Crystal  System  Functional  Remark  Result
chlorinated α-Al2O3(0001), with 5.1 terminal Cl and 5.1 bridging OH per nm²  etch step *AlCl + *O + HF(g) + H2O(g) → *AlCl-F + *O-H + H2O(g) (HF splitting its H-F bond over AlCl and O, with H2O as the proton's relay), 1.37 nm² cell  r2SCAN+rVV10  the saddle covers only a later part of the step  change in the cell's outward dipole (at the transition state, from the surface before the step) 0.53 e Å
Hf$_{0.5}$Zr$_{0.5}$O$_2$ + 6.25 at.% Cd (cation basis), orthorhombic Pbca, antipolar, with 3.12% of O sites empty to balance the dopant charge  fully relaxed, single Hf$_{15}$Zr$_{15}$Cd$_2$O$_{62}$ SQS  LDA  not checked against measurements  energy relative to the polar Pca21 phase -18.3 meV per formula unit
cleavage of the Si-N bond in Si(NH$_2$)$_2$F-NHSiH$_3$ (Si3N4 cluster model) by aqueous HF in the presence of acetic acid  3 extra explicit H2O, [preassociated etchant] = 1 M, associative mechanism  ωB97M-V/SMD//B3LYP-D4  this method missed its lab check  electronic energy of the reactant complex relative to the separated reactants -59.1 kJ/mol; electronic energy of the first transition state relative to the separated reactants (Si-F forms) -53.9 kJ/mol; electronic energy of the first intermediate relative to the separated reactants (adduct) -131.3 kJ/mol; electronic energy of the second transition state relative to the separated reactants (H transfer) -114.5 kJ/mol; electronic energy of the second intermediate relative to the separated reactants (adduct) -129.9 kJ/mol; electronic energy of the third transition state relative to the separated reactants (Si-O forms) -117.5 kJ/mol
reaction Hacac* → acac* + H* on Ru/Si-terminated CsCl-type RuSi(110)  Hacac: acetylacetone (enol), acac: acetylacetonate  optB88-vdW//rev-vdW-DF2  not checked against measurements  reaction energy (each species adsorbed separately) -0.13 eV
freestanding anatase (I41/amd) TiO$_2$ (112) slab with 3 cation layers  without adsorbed species  r2SCAN on r2SCAN+rVV10 geometries  not checked against measurements; these methods wrongly put other TiO2 phases below rutile  energy relative to the bulk rutile (P42/mnm) phase 538.3 meV per cation; energy of the crystal that it was cut from relative to the bulk rutile (P42/mnm) phase -42.5 meV per cation
the reaction HCN* → CN* + H* on Si-terminated Mo5Si3(110)  -  r2SCAN+rVV10//rev-vdW-DF2  not checked against measurements  reaction energy (each species adsorbed separately) -0.21 eV
gaseous Co(MeCp)H⁻  anion of: hydrido(methylcyclopentadienyl)cobalt  ωB97M-V//ωB97X-D3(BJ)  -  ground-state spin multiplicity 3
Si-terminated fluorite NiSi2(111) / about 10 Å of melt-quenched TiN / Si-terminated fluorite NiSi2(111) junction  lowest-energy of 3 small structures, listed bottom→top, close-packed directions aligned, lower and upper leads twinned  r2SCAN  a learned potential made the glass  mean Bader charge of the interlayer's Ti atoms 1.74 e; mean Bader charge of the interlayer's N atoms -1.73 e
gaseous CuI  name: copper monoiodide  ωB97X-D3(BJ)  -  Cu-I distance 2.367 Å
the aqueous equilibrium C2H8NO⁺ ⇌ C2H7NO + H⁺  ligand, in any protonation state: ethanolamine  r2SCAN-D4/SMD//B3LYP-D4 with no outer waters and a literature proton hydration energy  the same calculation in ωB97M-V/SMD missed its lab check; the method's mean absolute error on like measurements is 3.4 log units  pKa at 25 °C 9.3
reaction Ta((CH3)3CN)(N(CH3)2)* → Ta(N(CH3)2)* + (CH3)3CN* on Al-terminated Al3Ta(110)  -  RPBE//rev-vdW-DF2  this method puts whole depositions too far uphill  reaction energy (each species adsorbed separately) 0.87 eV
an extra Sn atom in amorphous Ti37Al27C36  relaxed from the largest voids, mean over sites  PBEsol on r2SCAN geometries  the same calculation in r2SCAN missed its lab check; a learned potential made the glass; other atoms move most in some hops; some hops don't start from their lowest state; single hops understate the barrier to diffusion  barrier of the easiest single hop 1.22 eV; solution energy at the easiest hop's saddle (against bulk Sn) 2.33 eV